Calculated properties

| crystal | space group | case | method | density of states within about 0.2 eV of the Fermi level [states/eV per atom] | energy relative to the unstrained cell [meV/atom] | mean in-plane stress, positive in tension [GPa] |
|---|---|---|---|---|---|---|
| Ag2Cu2Al intermetallic | No. 107 | -0.8% biaxial strain in the (001) plane | PBEsol | 0.261 | 0.070 | -0.215 |